DFT results

We ran DFT-HSE06 on interstitial manganese diffusion in rhombohedral lanthanum aluminum oxide (path: the lowest for long-range travel, charge +2) (remark: rough, as the host's stress is far from linear; a rival form or path lies close; not checked against measurements) and found that its ΔVm (> 0 if the migration barrier rises under compression) is 2.4 Å^3. When the reaction Al(C2H5)(EtCp)* → Al(EtCp)* + C2H5* on Al/Ru-terminated RuAl(110) is calculated with harmonic transition-state theory on rev-vdW-DF2 (remark: this method missed its lab check on barriers; an adsorbate's ring lies on the surface, and has nearly left its metal), the log10(kf/s⁻¹) at 200 °C is 6.8, the log10(kf/s⁻¹) at 300 °C is 7.7 and the log10(kf/s⁻¹) at 400 °C is 8.3. When Cl/Si(111), coverage 1.3 Cl nm⁻², adsorbed on the clean 2×2 adatom/rest-atom reconstruction (1.53 nm² surface cell) is calculated with rev-vdW-DF2//r2SCAN+rVV10 (remark: r2SCAN+rVV10 missed its lab check on level shifts), the ΔV_vac relative to the unmodified surface, referenced to the bulk-like potential in the slab interior is 0.18 eV. When an N atom (bonded to 2 C and Mo) of intact adsorbed Mo(NtBu)2(NMe2)2 on amorphous Al2O3 with 7.2 OH per nm² (coverage 0.45 per nm²) is calculated with PBEsol ΔSCF on r2SCAN+rVV10 geometries (remark: its lab check passed, but had no case like this; one small patch, and a learned potential made the glass; the surface is metastable, as it has a lower form; at best metastable, as a reacted form is lower; a bond of the surface opens), the N 1s binding energy (referenced to the vacuum level of the adsorbate-free surface, calibrated to one measured line) is 403.77 eV. We ran DFT-r2SCAN on a suspended (001)-oriented film, 2.95 nm in thickness, of tetragonal niobium arsenide [I41md] (non-symmetric slab, 20 layers of atoms, niobium-terminated upper face decorated with ordered hydrogen adatoms (8.3 nm⁻²), at 300 K, current parallel to the less resistive <100> axis in the film plane) (remark: not checked against measurements; magnetic here, unlike the bulk, perhaps spuriously; its moments are unsure; functionals differ widely on its moments; not relaxed again in its lowest spin state; another spin state competes) and found that its width-normalised Sharvin conductance GSh/W is 6.98 G₀/nm, its area-normalized ballistic conductance is 0.184 ×10¹⁵ S/m², its ballistic conductance per unit area normalised by its bulk value is 3.64, its conductivity relative to bulk at the same constant relaxation time is 3.01, its G↑/(G↑ + G↓) in the ballistic limit (↑ = majority spin) is 45 % and its ballistic conductance ratio G/G_clean (same crystallographic direction) is 1.11. We ran DD-PBE0 on F-doped amorphous Ga-Zn-O (one F_O, Ga:Zn = 5:1) (at an O site with original Ga–O bond lengths of 1.85, 1.85 and 1.89 Å) (remark: a learned potential made the glass; not checked against measurements; one site in one model; one of its charges may have a lower form; the ion has left its site, so it's more like an interstitial near a neutral vacancy; it settled at another place or with other bonds) and found that its charge-state transition level (+/-) under the CBM is 0.65 eV. We ran r2SCAN with a full core hole on an O atom (neighbours Ga at 1.89 Å (which has 6 O), In at 2.23 Å (6 O), In at 2.26 Å (6 O), In at 2.28 Å (4 O); 3.51 Å from the defect) at an O vacancy (charge 0; the missing O was bonded to 2 In and 2 Ga; nearest metals In at 1.7 Å, Ga at 1.7 Å, In at 2.1 Å, Ga at 2.9 Å and Ga at 3.6 Å) in amorphous indium gallium oxide with an atomic In:Ga ratio of 2:1 (broadening width 1 eV, energies corrected to reproduce the experimental peak in ZnO) (remark: not checked against measurements; a learned potential made the glass; includes a lasting rearrangement of the glass) and found that its oxygen K-edge photoabsorption cross section at peak 1 of 3 is 1.32 Mb, its peak absorption cross section at the oxygen K edge (2nd peak out of 3) is 0.71 Mb and its O K-edge XANES peak cross-section (peak 3 of 3) is 0.82 Mb. We ran PBEsol ΔSCF on r2SCAN+rVV10 geometries on an N atom (in C2H6N; bonded to H and 2 C, and to Al of the surface) of reacted Sn(NMe2)4 (split into C4H12N2Sn (on Al and N), C2H6N (on Al and N) and C2H6N (on Al)) on clean (10-10)-oriented AlN surface (adsorbed at a surface density of 0.59 × 10¹⁴ per cm²) (remark: not checked against measurements; other products may be lower) and found that its ΔEB(N 1s) vs. gas-phase Sn[N(CH3)2]4 (N bonded to 2 C and Sn) is 1.81 eV. When the reaction Zn-O-H* + InMe3 → Zn-O-InMe2* + CH4 (next cycle's ligand exchange; following O-H* + ZnMe2 → O-ZnMe* + CH4 and then O-ZnMe* + H2O → O-Zn(OH)* + CH4; the grafted Zn is bonded to one O and one OH of the surface) on α-cristobalite SiO2(101) slab with 4.9 single Si–OH groups per square nanometer of surface (1.63 nm² supercell) is calculated with rev-vdW-DF2//r2SCAN+rVV10 (remark: r2SCAN+rVV10 missed its lab check on barriers; a lower path may exist), the reaction barrier with respect to the adsorbed initial state is 0.77 eV and the ETS relative to the separated reactants is -0.08 eV. When a missing oxygen atom near the interface of o-HfO2(100) on a-SiO2 (1.8 Å into the orthorhombic HfO2 from interface 1, total charge 0, reaction: the O vacancy + H2 → 2 H on its cations) is calculated with DFT-r2SCAN (remark: one path at one site in one model; an end point may not be fully relaxed; the path dips below its end; not checked against measurements), the EFS relative to neutral site + H2(g) is -1.13 eV. When the reaction Zr(NMe2)4 → Zr(NMe2)3* + NMe2* (dissociative adsorption) on clean monoclinic ZrO2 (-111) surface (1.33 nm² supercell) is calculated with r2SCAN+rVV10 (remark: other bonds change too), the change in the supercell's outward dipole moment upon forming the adsorbed products from the surface before the step is 0.39 e Å. When a Cl atom (in a molecule with no bond to the surface; bonded to 2 F) of intact adsorbed ClF3 on monoclinic HfO2(-111) fluorinated to 18.3 F atoms/nm² (adsorbed at a surface density of 0.76 × 10¹⁴ per cm²) is calculated with r2SCAN ΔSCF on r2SCAN+rVV10 geometries (remark: not checked against measurements; the surface is metastable, as it has a lower form; partly dissociated, with a bond stretched by over 18%; a bond of the surface opens; less sure, as electrons probably drifted into a level that the hole pulls down; a charge-transfer final state, so the main line may lie higher; functionals disagree widely), the Cl 2p3/2 XPS peak shift in binding energy, referenced to Cl with 3 bonded F neighbours in ClF3 vapour is -0.56 eV and the Cl 2p3/2 final-state shift (screening part only) vs. Cl bonded to 3 F in ClF3(g) is -2.39 eV. We ran rev-vdW-DF2 on NiCl2 adsorbed on Ni-terminated δ-Ni2Si(100) (axes b < a < c) precovered with 3.8 N(CH3)2 per nm² (1.05 nm² cell) (remark: this method missed its lab check on clean surfaces; the surface itself rearranges; the layer rearranges into a higher form than its reference, and a lower one may exist) and found that its adsorption energy (negative values indicate binding) is -3.13 eV and its adsorption energy difference from the bare surface (positive if weaker) is 0.76 eV. When NiCp2 adsorbed on Ni/Si-terminated NiSi(111) precovered with 5.2 Cl per nm² (surface cell area 1.54 nm²) is calculated with rev-vdW-DF2 (remark: this method missed its lab check on clean surfaces; the layer rearranges into a higher form than its reference, and a lower one may exist; the search may have missed a lower arrangement of the layer), the adsorption energy (negative values indicate binding) is -1.24 eV and the adsorption energy difference from the bare surface (positive if weaker) is 0.66 eV. When As on N's site next to Zn on Ga's site in wurtzite GaN [P63mc] (charge 0, spin 1/2, about Cs symmetry, nucleus: N with 3 Ga at 1.92 to 1.93 Å and 1 Zn at 1.96 Å, 3.27 Å from the atom with the most spin) is calculated with DFT-HSE06, the ¹⁴N isotropic hyperfine coupling constant is 6.90 MHz, the dipolar hyperfine coupling T of ¹⁴N (A∥ = A_iso + 2T) is 3.62 MHz, the e²Qq/h (¹⁴N) is -0.69 MHz, the asymmetry of the EFG tensor is 0.74, the local spin population from Voronoi analysis is 0.066 electrons and the site-projected net spin of s character (PAW sphere) is 0.003 electrons. When a surface W atom (bonded to 10 W, and to 2 Cl of the adsorbate; 0.1 Å above the adsorbate-free surface's top heavy atom) beside reacted PCl3 (split into P (on W) and 3 × Cl (on W)) on clean (110) surface of tungsten (adsorbed at a surface density of 0.88 × 10¹⁴ per cm²) is calculated with r2SCAN on r2SCAN+rVV10 geometries (remark: other products may be lower), the ground-state QTAIM charge of W is 0.25 e and the net Bader charge of the core-ionized tungsten atom, core-hole charge included is -0.28 e. When HfO2 with the monoclinic P21/c structure and dual cation substitution by Sc (9.38%) and V (9.38%) (fully relaxed, single Hf26Sc3V3O64 SQS) is calculated with DFT-HSE06 (remark: not checked against measurements), the calculated energy gap (counting any defect levels) is 3.54 eV. When Rh(Me-amd)(CO)2(ads) → Rh(CH3NC(CH3)NCH2)(CO)2(ads) + H(ads) on the Rh(111) surface precovered with 7.6 CO per nm² (1.57 nm² cell, Me-amd: N,N'-dimethylacetamidinate) is calculated with optB88-vdW//rev-vdW-DF2 (remark: the same calculation in rev-vdW-DF2 missed its lab check on clean surfaces' barriers; any barrier to entering the layer is left out), the transition-state energy referenced to the vapour-phase reactant is -2.21 eV. When Hf on Si's site near the interface of Hf0.5Zr0.5O2/SiO2 on Si(001) (2.5 Å into the amorphous SiO2 from interface 2, the first interface of SiO2 with Hf0.5Zr0.5O2, at a site bonded to 4 O, Fermi level at the VBM of Si, against hcp Hf and Si) is calculated with DFT-HSE06 (remark: one site in one model; not converged with the cell's size; a hybrid's energy for a metal is a doubtful reference; not checked against measurements), the E_f (q = 0) is -0.82 eV. We ran r2SCAN with HSE06 band edges on a Ca_Y center in yttrium aluminum garnet (Y3Al5O12) (optimal growth conditions for doping, Ca at -5.38 eV and Y at -8.23 eV on a chemical-potential scale where the pure elements are 0) (remark: not checked against measurements) and found that its E_f(q = +1, EF = E_VBM) is 1.40 eV, its E_f(q = -1, EF = E_VBM) is 2.74 eV and its defect formation energy at mid-gap is -0.38 eV. When SiH4 adsorbed on Si-terminated tetragonal MoSi2(112) precovered with 2.4 (CH3)3CN per nm² (1.65 nm² cell) is calculated with optB88-vdW//rev-vdW-DF2 (remark: the same calculation in rev-vdW-DF2 missed its lab check on clean surfaces), the adsorption energy (negative values indicate binding) is -0.36 eV. We ran r2SCAN with HSE06 band edges + a polaron self-interaction correction on a Ba_Al center in cubic Ga7AlAs8 (gallium aluminum arsenide) [F-43m] (ordered structure, atoms exchanged with the bulk elements) (remark: not converged with the cell's size; not checked against measurements) and found that its defect formation energy at mid-gap is 2.05 eV and its lowest-formation-energy charge state at midgap is 0.00 e. When the reaction Mo(CH2CHCH2)Cp(CO)2* → MoCp(CO)2* + CH2CHCH2* on Mo(321) is calculated with harmonic transition-state theory on rev-vdW-DF2 (remark: this method missed its lab check on barriers; an adsorbate's ring lies on the surface, and has nearly left its metal; DFT didn't follow the whole path), the log10(kf/s⁻¹) at 200 °C is 6.8, the log10(kf/s⁻¹) at 300 °C is 7.9 and the log10(kf/s⁻¹) at 400 °C is 8.7. We ran r2SCAN on HSE06 geometries on the (Be_B + Si_B) complex in h-boron nitride [P63/mmc] (at the measured lattice, charge -1, spin 1/2, about C1 symmetry, nucleus: N with 3 B at 1.44 to 1.45 Å, 3.17 Å from the atom with the most spin) (remark: this charge is never the stable one; in a test radical the isotropic part was over 25% off the all-electron value) and found that its ¹⁴N isotropic hyperfine coupling constant is 15.1 MHz and its dipolar hyperfine coupling T of ¹⁴N (A∥ = A_iso + 2T) is 2.76 MHz. We ran ωB97M-V/SMD//B3LYP-D4 with 12 explicit outer waters on the acid dissociation [VO(C6H7O7)(OH)(H2O)]⁺ ⇌ [VO(C6H6O7)(OH)(H2O)] + H⁺ in water (ligand, in any protonation state: citrate) (remark: this method missed its lab check; the method's mean absolute error on like measurements is 1.6 log units) and found that its acid dissociation constant (pKa) at 25 °C is -1.9 and its ΔrG⦵(25 °C) is -11.0 kJ/mol. We ran DFT-HSE06 on an O vacancy with added H and F near the interface of amorphous Al2O3 on amorphous InGaZnO4 (at a depth of 5.1 Å in amorphous Al2O3 from interface 1) (remark: one site in one model; not checked against measurements) and found that its H + F binding energy vs. free atoms, positive when bound, at fixed charge state +1 is 6.74 eV and its H + F binding energy vs. free atoms, positive when bound, at fixed charge state 0 is 8.63 eV. We ran DFT-PBEsol on a single W adatom on Ag(111) under 1.5% of biaxial tension (remark: the same calculation in r2SCAN+rVV10 missed its lab check on metal adatoms) and found that its adatom binding energy relative to the free atom (negative = bound) is -2.757 eV. We ran RPBE ΔSCF on r2SCAN+rVV10 geometries on a C atom (bonded to H, 2 C and Mo, and to Ru of the surface; C-C 1.47 Å, C-Mo 2.41 Å, C-surface Ru 2.25 Å) of intact adsorbed Mo(C6H6)2 on clean (0001) surface of ruthenium (adsorbed at a surface density of 0.99 × 10¹⁴ per cm²) (remark: not checked against measurements; partly dissociated, with a bond stretched by over 18%; at best metastable, as a reacted form is lower) and found that its core-level C 1s binding-energy shift (relative to C bonded to H, 2 C and Mo in gaseous Mo(C6H6)2, after adding the adsorbate-free surface's work function) is -0.67 eV. We ran DFT-PBEsol on diffusion of the Al self-interstitial along the coincidence interface of RuAl(110) with N-terminated TiN(111) (13:21 lattice match, 11.3° rotation, strains of 1.7% and -1.2% in TiN) (remark: the same calculation in r2SCAN missed its lab check; an idealized interface; the defect's lowest form includes an antisite, and might come apart; a path might leave an antisite behind) and found that its lowest activation energy for migration along the boundary minus that in the bulk is 1.44 eV and its migration barrier in the easiest direction minus the bulk's, plus the segregation energy is -1.61 eV. We ran DD-PBE0 on HSE06 geometries on the (Mo_In + F_i) complex in bixbyite indium sesquioxide (charge +1, spin 1/2, on the In site with 6 O at a mean 2.19 Å, about C1 symmetry, nucleus: In with 6 O at 2.17 to 2.31 Å, 3.75 Å from the atom with the most spin) (remark: the isotropic part lacks core polarization) and found that its indium-115 isotropic HFC constant is 53.7 MHz and its ¹¹⁵In dipolar hyperfine coupling T (A∥ = A_iso + 2T) is 2.99 MHz. We ran DFT-r2SCAN on an O atom (bonded to 4 Zn; 3.18 Å from the defect) at an O vacancy with one H 3.9 Å away (charge -1; as H on metal; the missing O was bonded to 1 In and 3 Zn; the metals nearest to the vacant site are Zn at 1.5 Å, Zn at 1.7 Å, Zn at 1.8 Å, Zn at 2.6 Å and Zn at 2.9 Å) in amorphous In-Zn oxide (In:Zn = 1:3) (remark: such values missed their lab check; a learned potential made the glass; metals trap two of the electrons, and in HSE06 such forms are almost never as stable as charge +1) and found that its ¹⁷O quadrupolar coupling constant C_Q is 2.09 MHz and its asymmetry ηQ of the quadrupole coupling tensor is 0.15. We ran HSE06 ΔSCF on r2SCAN+rVV10 geometries on an N atom (in C5H15N2Sn; bonded to 2 C and Sn, and to Zn of the surface) of the adsorbed product of the step O-H* + SnMe(NMe2)3 → O-SnMe(NMe2)2* + HNMe2 on hydroxyl-terminated wurtzite ZnO(0001) with bridging OH at a surface density of 5.6 nm⁻² (adsorbed at a surface density of 0.92 × 10¹⁴ per cm²) (remark: its lab check passed, but had no case like this; the slab has an unscreened polarization field; the slab's own field lowers the top's lines by roughly 0.2 eV against the substrate's; the product may have lower forms) and found that its N 1s binding energy (referenced to the vacuum level of the adsorbate-free surface, calibrated to one measured line) is 401.48 eV.